First-principles data

Compound & Symmetry & System & Theory & Remark & Result \\
\hline
Pb$_2$ZrTiO$_6$ & R3m & W atom occupying a Pb lattice site, Wyckoff 3a site, 9-fold coordinated by O, mean neighbour distance 2.77 Å & DFT-HSE06 & - & zero-phonon line energy E$_{ZPL}$ for capture of a hole by the defect with charge +3 2.52 eV; lattice relaxation energy for hole capture by the +3 charge state 1.30 eV; E$_{em}$ (radiative h⁺ capture, initial charge +3) 1.22 eV; full width at half maximum of the emission band at room temperature for hole capture at charge +3 0.72 eV \\
zinc-blende BP & F$\bar{4}$3m & Ti atom occupying a B lattice site & DFT-HSE06 & this method missed its lab check on levels & zero-phonon line energy E$_{ZPL}$ for capture of a hole by the defect with charge 0 1.18 eV; lattice relaxation energy for hole capture by the 0 charge state 0.22 eV; average phonon energy for hole capture in charge state 0 41 meV; lower limit on the Huang–Rhys factor for hole capture by a center of charge 0 5.4; classical barrier for nonradiative hole capture in charge state 0 1.02 eV; E$_{em}$ (radiative h⁺ capture, initial charge 0) 0.96 eV \\
MgO & - & interstitial Ar atom & r2SCAN with HSE06 band edges & the carriers may be the host's own; a lower state may be missing; the guest may have taken a host atom's site & zero-phonon line energy E$_{ZPL}$ for capture of a hole by the defect with charge +1 3.56 eV; lattice relaxation energy for hole capture by the +1 charge state 2.98 eV; average phonon energy for hole capture in charge state +1 45 meV; lower limit on the Huang–Rhys factor for hole capture by a center of charge +1 66.1; classical barrier for nonradiative hole capture in charge state +1 0.03 eV \\
tungstenite (WS$_2$) & P6$_3$/mmc & interstitial C atom & DFT-HSE06 & a lower state may be missing; this method missed its lab check on levels & E$_{ZPL}$ (electron capture, initial charge 0) 0.90 eV; d$_{FC}$ (electron capture, initial charge state 0) 0.50 eV; ⟨ħω⟩ (e⁻ capture, initial q = 0) 28 meV; lower bound on the Huang–Rhys factor S for electron capture in charge state 0 17.8; classical ΔE$_b$ for nonradiative electron capture at charge 0 0.08 eV; vertical emission energy for radiative electron capture by the 0 state 0.40 eV \\